Calculated properties

triclinic TlIBr₃ in P-1 / r²SCAN+rVV10 / E_f: -0.38 eV per atom
tetragonal LaMg₈Zn₄ in I4/mmm / r2SCAN / E_f: -0.17 eV per atom
orthorhombic TiVMo₁₄ in Cmmm / r2SCAN / E_f: -0.07 eV per atom
triclinic Sr₄CuMn₂O₉ in P1 / r²SCAN+U / E_f: -2.51 eV per atom
monoclinic Ca₃AgGa₃ in C2/m / r2SCAN / E_f: -0.47 eV per atom
monoclinic CaNi₂PaO₆ in P2₁ / r²SCAN+U / E_f: -2.41 eV per atom
hexagonal BaPt₂Zn₃ in P6/mmm / r2SCAN / E_f: -0.60 eV per atom
rhombohedral GaMo₄Se₈ / r2SCAN / E_f: -0.70 eV per atom
monoclinic calcium ethanedioate in C2/m / r2SCAN / E_f: -1.96 eV per atom [observed: CaC2O4 (phase not stated): formation enthalpy -1360.6 kJ/mol, or -2.0145 eV/atom (single crystal, 298 K)]
orthorhombic PbVO₃Cl in Pnma / r²SCAN+rVV10 / E_f: -2.14 eV per atom
tetragonal YRh₃As in I4mm / r2SCAN / E_f: -0.77 eV per atom
orthorhombic Sr₃Al₂Ge₂ in Immm / r2SCAN / E_f: -0.60 eV per atom
hexagonal Zr₃Rh₉Sn₃Si₂ in P-62m / r2SCAN / E_f: -0.84 eV per atom
CsNdZnSe3 in Cmcm / r²SCAN+rVV10 / E_f: -1.64 eV per atom
orthorhombic ordered Sn₀.₅Ge₀.₅Se in Pmc2₁ / r²SCAN+rVV10 / E_f: -0.34 eV per atom
monoclinic CaAc₂HfO₆ in P2₁/c / r2SCAN / E_f: -3.67 eV per atom
tetragonal MgIr₂Ge₂ in P4/nmm / r2SCAN / E_f: -0.38 eV per atom
Er5Pt4 in Pnma / r2SCAN / E_f: -1.32 eV per atom
orthorhombic KPdPu₂S₄ in Cmcm / r2SCAN / E_f: -1.71 eV per atom
hexagonal BaPd₆Si₄ in P-6m2 / r2SCAN / E_f: -0.65 eV per atom
cubic Ti₃IrAl₂N in Fd-3m / r2SCAN / E_f: -1.19 eV per atom
K2LiCoCl6 in P-3m1 / r²SCAN+U+rVV10 / E_f: -1.62 eV per atom
cubic K₂CuRhCl₆ in Fm-3m / r2SCAN / E_f: -1.37 eV per atom
Sn2VF6 in C2/m / r²SCAN+U+rVV10 / E_f: -2.52 eV per atom